We ran HSE06 on the (100) surface of Ba₂As (barium arsenide) (I4/mmm) (t_film = 4.9 Å) and found that its work function is 2.18 eV.
When the point defect Pd_Te in gamma-TeO₂ (25% Pd-doped) is calculated with HSE06, the calculated widest gap near the Fermi level is 1.720 eV and the calculated gap between filled and empty levels is 0.000 eV. As measured, undoped TeO2 (α, P41212) has an optical gap of 3.75 eV.
We ran TASK on the (111) surface of Cs₂ThCl₆ (cesium thorium chloride) (Fm3̄m) (t_film = 12.3 Å) and found that its electron affinity is 1.65 eV.
When the point defect W_Ga in cubic GaSb (1 out of 16) is calculated with r2SCAN+rVV10 (remark: doubtful: a missing or small moment may come from starting with too little spin, or none), the substitution energy is 4.11 eV.
We ran HSE03 on AgInBi (Immm) and found that its density of states within about 0.2 eV of the Fermi level is 0.384 states/eV per atom.
We ran PBEsol on a Sr₄Sb₂O(100) slab (I4mm) (t_film = 12.3 Å) and found that its surface energy is 0.78 J/m2.
We ran HSE06 on a film with its surfaces parallel to the (112̄0) planes of Mn₂ZnC (manganese zinc carbide) (thickness ≈ 8 Å, indices referred to the ordered cell, Cu substituted for the outermost Mn) and found that its net magnetic moment is 0.78 μB/atom.
When Al₄CdAsP₃S (Pm) is calculated with r2SCAN, the calculated band gap is 1.82 eV.
When the (0001) surface of Au₂Ga₂Sb (gold gallium antimonide) (P6₃/mmc) (t_film = 19.2 Å) is calculated with LDA, the work function is 4.44 eV.
We ran BEEF-vdW on the point defect Ge_As in Mn₂BaPAs (I4mm) (1 out of 5) (remark: doubtful: the cells may be in different spin or electronic states, so their differences needn't come from the stated change) and found that its density of states within about 0.4 eV of the Fermi level is 0.718 states/eV per atom.
We ran PBEsol on the (010) surface of Cu2SnS3 (Imm2) (17.1 Å film) and found that its density of states within about 0.2 eV of the Fermi level is 0.044 states/eV per atom.
When a neutral Ni-on-I antisite in LiNi2IO6 (R3) (40-atom cell) is calculated with optB86b-vdW+U, the net spin moment of the cell is 3 μB and the largest spin moment on one atom is 1.792 μB.
When the point defect Si_C (site 4 of 4) in Ti₅Mo₂C₇ (titanium molybdenum carbide) (R3̄m) (4.76% Si-doped) is calculated with HSE06, the density of states within about 0.4 eV of the Fermi level is 0.227 states/eV per atom.
When the (010) surface of Mn2B (Fddd) (3.5 Å film) is calculated with PBEsol (remark: doubtful), the net magnetic moment is 0.84 μB/atom.
We ran r2SCAN+D3(BJ) on the point defect v_O× (site 1 of 3) in VKS₂O₈ (C2/m) (36 atoms per supercell) and found that its net spin moment of the cell is 6 μB and its largest spin moment on one atom is 1.661 μB.
When a filled β-Mn-type Pd₂Mo₃N(001) slab (t_film = 8.5 Å) is calculated with PBEsol, the surface energy is 2.97 J/m2.
When the point defect Znᵢ× in ZnCd₂SSe₂ (Pm) (48-atom supercell, referenced to the pure elements) is calculated with PET-OMat-S (machine-learned potential), the formation energy is 1.81 eV.
We ran WC on the (10-10) surface of UHg2 (P6/mmm) (17.6 Å film) (remark: doubtful: it includes the strain energy of another functional's geometry) and found that its surface energy is 1.15 J/m2.
When the (010) surface of IrSiTe (P21/c) (9.4 Å film) is calculated with TASK, the electron affinity is 4.64 eV.
We ran B1WC on ZnSe (zinc selenide) (P4₂/mnm) (remark: doubtful: the k-mesh, or the interpolation on it, may be too coarse) and found that its reflectance at 589 nm is 19.85 %, its refractive index at 589 nm is 2.607 and its extinction coefficient at 589 nm is 0.000. When ZnSe (F-43m) is measured, the refractive index is 2.41 (infrared).
When the point defect V_Ca× in CaCuO₂ (calcium copper oxide) (Cmcm) (32-atom supercell, referenced to the pure elements) is calculated with N12 (remark: doubtful: it includes the strain energy of another functional's geometry), the formation energy is 5.86 eV.
When a film with its surfaces parallel to the (110) planes of LaCu₂SnSb (lanthanum copper tin antimonide) (thickness ≈ 9 Å, indexed as {100} in the underlying tetragonal cell) is calculated with optPBE-vdW, the density of states within about 0.2 eV of the Fermi level is 0.435 states/eV per atom.
We ran r2SCAN on AgCuSb (P4/nmm) and found that its lattice constant a is 4.242 Å, its lattice constant c is 6.282 Å, its density is 8.611 g/cm³, its mean distance to the nearest neighbour is 2.731 Å and its shortest distance between two atoms is 2.729 Å.
We ran GAM on the point defect V_Al× (site 2 of 3) in intermetallic CuAl₅ (P6̄m2) (supercell size: 24 atoms, chemical potential limit: Cu-rich) and found that its formation energy is 2.11 eV.
We ran HSE06 on P substituting for O in a sheet of GeO (1 in 16) (remark: doubtful) and found that its work function is 5.30 eV.
We ran PBEsol on Si substituting for Ge in Sr2Zn2GeSn (P-6m2) (1 in 4) and found that its density of states within about 0.4 eV of the Fermi level is 0.314 states/eV per atom.
We ran PET-OMat-S (machine-learned potential) on IrZr₆TeSe (P6̄2c) and found that its bulk modulus is 113 GPa.
We ran r2SCAN+SOC on an intermetallic TaMo₈(110) slab (I4/mmm) (t_film = 13.3 Å) and found that its surface energy is 3.05 J/m2.
We ran PBEsol on the point defect Hg_Al (site 2 of 2) in Al₂Te₃ (aluminum telluride) (Cc) (1 out of 24) and found that its calculated widest gap near the Fermi level is 1.295 eV and its calculated gap between filled and empty levels is 0.000 eV. As measured, undoped Al2Te3 (phase not stated) has a band gap of 2.4 eV.
We ran r2SCAN on Zr substituting for Ti (next to 8 Fe) in Ti4Fe3Ni (Pmmm) (1 in 16) and found that its lattice constant a is 2.968 Å, its lattice constant b is 4.195 Å, its lattice constant c is 8.370 Å, its mean distance from the doped site to its 8 nearest neighbours is 2.617 Å and its change in volume per atom is 1.509 %.
We ran HSE06 on the (010) surface of LaCu₂F₆ (lanthanum copper fluoride) (C2/m) (t_film = 6.1 Å) and found that its calculated band gap is 0.36 eV.
We ran optB86b-vdW on the point defect W_Ta in La₂TaIr₃Si₄ (lanthanum tantalum iridium silicide) (P4̄m2) (1 out of 4) (remark: doubtful: it includes the strain energy of another functional's geometry) and found that its substitution energy is 0.78 eV.